Calculated properties

Crystal & Space group & System & Functional & Remark & Result \\
\hline
amorphous InGaZnO4 of low density (5.24 g/cm³) & - & O atom (neighbours Zn at 1.88 Å (which has 3 O), Zn at 1.89 Å (4 O), Zn at 2.08 Å (4 O), In at 2.17 Å (5 O)), defect-free, quenched sample 1 & LAK ΔSCF on r2SCAN geometries & not checked against measurements; a learned potential made the glass & O 1s core-level binding energy shift relative to the O average in the defect-free film 0.36 eV \\
amorphous ternary oxide containing indium and gallium in a mole ratio of 1 to 1 & - & O atom (of a hydroxyl; neighbours In at 2.13 Å (which has 5 O), In at 2.26 Å (6 O), In at 2.56 Å (6 O); H at 0.979 Å; 0.98 Å from the defect) at interstitial H (charge -1; as a hydroxyl; nearest metals In at 2.7 Å, In at 2.7 Å, Ga at 2.9 Å, In at 3.0 Å and In at 3.0 Å) & HSE06 ΔSCF on r2SCAN geometries & a learned potential made the glass; metals trap two of the electrons, and in HSE06 such forms are almost never as stable as charge +1; without the cell's charged background, about 0.2 eV higher per unit of positive charge & O 1s core-level binding energy shift relative to the O average in the defect-free film 1.04 eV \\
SiO$_{2}$(101) (α-cristobalite, OSiMe3: 2.4 nm⁻², OH: 2.4 nm⁻²) & - & O atom (in C2H4O2; bonded to C, and to Si of the surface; accepting an H bond from O) of reacted acetic acid (turned into C3H7O2 (with CH3 from the slab, on Si)), θ = 0.61 nm⁻² & HSE06 ΔSCF on r2SCAN+rVV10 geometries & not checked against measurements; one of several forms of this termination; other products may be lower & O 1s core-level shift with respect to C-bound O in gaseous AcOH -1.35 eV \\
rutile SnO2 & P42/mnm & Ta on Sn's site, charge +1, atom: O with 1 Ta at 2.00 Å and 2 Sn at 2.11 to 2.12 Å, 2.0 Å from the defect & PBEsol ΔSCF on r2SCAN geometries & such values missed their lab check & O 1s BE shift vs. pristine crystal 0.51 eV \\
monoclinic hafnium oxide & - & zirconium–hydrogen defect pair (Zr$_{\mathrm{Hf}}$–H$_{\mathrm{i}}$), charge -1, atom: O with 3 Hf at 2.09 to 2.29 Å and 1 Zr at 2.26 Å, 2.2 Å from the defect & HSE06 ΔSCF on r2SCAN geometries & such values missed their lab check & O 1s core-level shift relative to the same site in the perfect crystal -0.59 eV; O 1s BE shift referenced to the mean over O sites in the pristine host -0.33 eV \\
amorphous In-Ga-Zn-O (In:Ga:Zn = 3:1:2) & - & O atom (neighbours Ga at 1.89 Å (which has 4 O), Zn at 1.95 Å (4 O), Ga at 1.95 Å (5 O); 2.87 Å from the defect) at an O vacancy (charge +2; the missing O was bonded to 1 In, 1 Ga and 2 Zn; nearest metals Zn at 2.6 Å, Zn at 2.9 Å, Ga at 3.1 Å, In at 3.1 Å and In at 3.4 Å) & LAK ΔSCF on r2SCAN geometries & not checked against measurements; a learned potential made the glass; includes a lasting rearrangement of the glass; without the cell's charged background, about 0.2 eV higher per unit of positive charge & O 1s core-level binding energy shift relative to the O average in the defect-free film 0.08 eV \\
amorphous In-Ga-Zn-O (In:Ga:Zn = 1:1:2) & - & O atom (neighbours Zn at 1.93 Å (which has 4 O), In at 2.08 Å (5 O), In at 2.17 Å (6 O); 3.85 Å from the defect) at an O vacancy holding two H (charge 0; as two H on metals; the missing O was bonded to 3 In and 1 Zn; nearest metals In at 2.1 Å, Zn at 2.3 Å, In at 2.5 Å, In at 2.6 Å and Zn at 3.4 Å) & r2SCAN ΔSCF & not checked against measurements; a learned potential made the glass; includes a lasting rearrangement of the glass & O 1s core-level binding energy shift relative to the O average in the defect-free film -0.81 eV \\
amorphous In-Ga-Zn oxide (In:Ga:Zn = 1:2:1) & - & O atom (neighbours Ga at 1.85 Å (which has 4 O), Ga at 1.99 Å (5 O), In at 2.24 Å (6 O), In at 2.47 Å (6 O); 2.54 Å from the defect) at an O vacancy (charge +2; the missing O was bonded to 1 In and 2 Ga; nearest metals Ga at 2.1 Å, In at 2.4 Å, Ga at 2.5 Å, Ga at 3.2 Å and Ga at 3.4 Å) & HSE06 ΔSCF on r2SCAN geometries & not checked against measurements; a learned potential made the glass; without the cell's charged background, about 0.2 eV higher per unit of positive charge & O 1s core-level binding energy shift relative to the O average in the defect-free film 0.63 eV \\
amorphous In-Ga-Zn-O (In:Ga:Zn = 4:2:3) & - & O atom (neighbours Zn at 1.91 Å (which has 4 O), In at 2.11 Å (5 O), In at 2.14 Å (6 O), Zn at 2.26 Å (5 O)), defect-free, melt-quenched sample 5 & r2SCAN ΔSCF & not checked against measurements; a learned potential made the glass & O 1s core-level binding energy shift relative to the O average in the defect-free film -0.25 eV \\
amorphous In-Ga-Zn-O (In:Ga:Zn = 5:1:6) & - & O atom (neighbours Zn at 2.00 Å (which has 4 O), In at 2.08 Å (5 O), Zn at 2.10 Å (4 O), In at 2.13 Å (6 O); 3.52 Å from the defect) at interstitial H (charge -1; as H on metal; nearest metals Zn at 1.7 Å, In at 2.0 Å, In at 2.6 Å, Zn at 3.0 Å and Ga at 3.1 Å) & r2SCAN ΔSCF & not checked against measurements; a learned potential made the glass; usually not the lowest form at this charge; without the cell's charged background, about 0.2 eV higher per unit of positive charge & O 1s core-level binding energy shift relative to the O average in the defect-free film 0.26 eV \\
amorphous ternary oxide containing indium and gallium in a mole ratio of 2 to 1 & - & O atom (of a hydroxyl; neighbours Ga at 1.95 Å (which has 5 O), Ga at 2.03 Å (6 O), In at 2.32 Å (5 O); H at 0.994 Å; 0.99 Å from the defect) at interstitial H (charge +1; as a hydroxyl; nearest metals Ga at 2.5 Å, Ga at 2.6 Å, Ga at 2.6 Å, In at 2.8 Å and In at 2.9 Å) & r2SCAN ΔSCF & a learned potential made the glass; without the cell's charged background, about 0.2 eV higher per unit of positive charge & O 1s core-level binding energy shift relative to the O average in the defect-free film 2.08 eV \\
clean (111) surface of rhodium & - & O atom (bonded to C and Si, and to Rh of the surface; one of 3 alike) of intact adsorbed Si(OEt)4, θ = 1.01 nm⁻² & RPBE ΔSCF on r2SCAN+rVV10 geometries & not checked against measurements; the hole is probably overscreened in this small cell & core-level O 1s binding-energy shift (relative to O bonded to C and Si in gaseous Si(OEt)4, after adding the adsorbate-free surface's work function) 0.27 eV \\